First-principles data

Compound	Symmetry	Theory	Result
B$_{2}$BiNaO$_{6}$	No. 167	DFT-r2SCAN	V/N 11.6 Å³/atom
CrH$_{7}$Nb	No. 15	DFT-r2SCAN	ΔE$_{f}$ -0.01 eV per atom